gas-phase reaction ZrCp2(OiPr)2 → ZrCp2H(OiPr) + Me2CO by ωB97M-V//PBE0-D3(BJ) (remark: not checked against measurements) -> 298 K reaction enthalpy 177.0 kJ mol⁻¹, Gibbs free energy of reaction at 298 K and 1 bar 118 kJ mol⁻¹, Gibbs free energy of reaction at 500 K and 1 bar 77 kJ mol⁻¹, Gibbs free energy of reaction at 700 K and 1 bar 36 kJ mol⁻¹